DFT results

Zr$_{2}$Ta$_{2}$SiGe [Imma]; r2SCAN+rVV10 (remark: doubtful: it includes the strain energy of another functional's geometry); ΔE$_{f}$: -0.74 eV/atom